According to DFT-PBEsol, Ti₂MoAl₅ [Pmm2, orthorhombic] has a volume per atom of 15.3 Å³ per atom. According to PBE+D4, ordered In₀.₅Ga₀.₅Te [R3m, rhombohedral] has a volume per atom of 32.2 Å³ per atom. According to DFT (LDA), VNbS4 [Cmmm] has a volume per atom of 17.9 Å³ per atom. According to DFT-PBEsol, MoGa [P2₁3, cubic] has a volume per atom of 15.2 Å³ per atom. According to DFT-PBEsol, Fe4Co5Pt [Cmmm] (-1% uniaxial strain along [001]) has a volume per atom of 11.4 Å³ per atom. At the PET-OMat-S (machine-learned potential) level, Mg3AsBi [Cmme] (at 2 GPa) shows a volume per atom of 26.2 Å³ per atom. At the SevenNet-0 (machine-learned potential) level, ordered ScIn₀.₅Ga₀.₅Se₃ [R3, rhombohedral] shows a volume per atom of 24.6 Å³ per atom. According to revPBE+D3(BJ), SnSi3S8 [C2] (remark: doubtful: it relaxed to a cell whose proportions differ from the given one's by over 8%) has a volume per atom of 21.7 Å³ per atom.